Relaxed structures from a DFT study of the aqueous cleavage of the Si-O bond of Si(OSiH3)3-OH (a cluster model of SiO2) by water (helped by H2SO4); 3 further explicit waters, its parts already together

They can include metastable forms and fragments. Learned potentials proposed many of the starting structures.

The reactants' complex (20 H, 12 O, 1 S and 4 Si atoms, singlet), relaxed in B3LYP-D4 in a continuum of water:
37
pbc="F F F"
Si 3.015 0.951 0.464
O 1.536 0.818 -0.285
Si 0.011 1.396 -0.326
O -0.852 0.405 -1.264
Si -1.824 0.156 -2.571
O -0.005 2.892 -0.943
Si 0.572 4.026 -1.99
O -0.654 1.442 1.158
O 0.289 -2.795 -0.132
O -0.873 -1.823 3.247
S 0.58 -1.178 3.239
O 0.393 0.276 3.314
O 1.23 -1.748 4.399
O 1.207 -1.568 1.969
O -2.211 -2.436 -0.321
O -2.522 -0.55 1.625
O 1.51 -1.521 -1.996
H 3.79 2.013 -0.219
H 2.837 1.302 1.888
H 3.705 -0.348 0.317
H -1.451 -1.126 -3.205
H -1.636 1.266 -3.537
H -3.238 0.117 -2.133
H 1.973 3.705 -2.352
H 0.511 5.346 -1.322
H -0.27 4.039 -3.209
H -2.067 0.289 1.386
H 0.595 -2.337 0.713
H 0.765 -2.323 -0.909
H -1.513 -1.334 2.635
H -0.178 1.078 1.952
H -0.737 -2.655 -0.222
H -2.698 -3.233 -0.06
H -2.434 -1.753 0.358
H -3.376 -0.301 2.013
H 1.599 -0.647 -1.567
H 2.418 -1.843 -2.114

The products' complex (20 H, 12 O, 1 S and 4 Si atoms, singlet), relaxed in B3LYP-D4 in a continuum of water:
37
pbc="F F F"
Si 0.596 1.972 -4.219
O 0.243 1.498 -2.68
Si -0.027 0.347 -1.577
O 1.13 0.485 -0.423
Si 2.343 1.575 -0.059
O 0.053 -1.108 -2.265
Si 0.405 -2.716 -2.301
O -1.51 -1.694 2.001
O 1.27 0.014 3.676
O 0.116 1.886 2.372
S -1.456 1.971 2.45
O -1.798 3.072 3.332
O -1.916 0.673 2.975
O -1.881 2.206 1.066
O -1.503 0.49 -0.913
O -2.88 -1.724 -0.13
O 1.011 -1.595 1.447
H 0.808 0.778 -5.072
H 1.825 2.797 -4.186
H -0.535 2.773 -4.74
H 3.392 1.478 -1.102
H 2.896 1.185 1.253
H 1.8 2.95 -0.03
H 0.71 -3.09 -3.7
H 1.573 -2.99 -1.432
H -0.77 -3.48 -1.816
H -0.524 -1.731 1.746
H 0.753 -0.347 4.413
H 1.278 -0.693 2.99
H 0.524 1.147 2.96
H -1.671 -0.765 2.372
H -2.455 -0.943 -0.562
H -1.649 1.139 -0.17
H -2.7 -2.48 -0.711
H -2.072 -1.775 1.131
H 1.493 -2.386 1.159
H 1.13 -0.92 0.743

An intermediate (20 H, 12 O, 1 S and 4 Si atoms, singlet), relaxed in B3LYP-D4 in a continuum of water:
37
pbc="F F F"
Si -1.81 1.836 1.348
O -0.675 0.895 0.565
Si -0.738 -0.207 -0.672
O -1.797 0.037 -1.885
Si -1.856 0.494 -3.471
O 0.168 -1.542 -0.607
Si 0.638 -3.092 -0.368
O -2.161 -1.042 0.296
O 2.977 -0.198 -0.989
O 0.841 -0.46 3.281
S 2.064 -0.069 2.579
O 1.711 1.273 1.773
O 2.469 -1.053 1.572
O 3.139 0.348 3.458
O 0.618 0.663 -1.551
O -1.434 -1.841 2.612
O 0.495 3.249 -1.3
H -2.895 2.176 0.402
H -1.103 3.055 1.794
H -2.354 1.11 2.516
H -0.971 -0.371 -4.286
H -3.259 0.337 -3.914
H -1.441 1.909 -3.614
H 0.428 -3.495 1.041
H -0.167 -3.974 -1.248
H 2.068 -3.22 -0.724
H -1.908 -1.418 1.22
H 3.629 0.519 -0.965
H 2.891 -0.507 -0.056
H 0.922 3.534 -0.476
H 0.878 1.148 1.246
H 1.568 0.338 -1.352
H 0.613 1.672 -1.482
H -0.591 -1.37 2.819
H -2.691 -1.706 -0.175
H -1.204 -2.784 2.613
H 0.937 3.756 -2
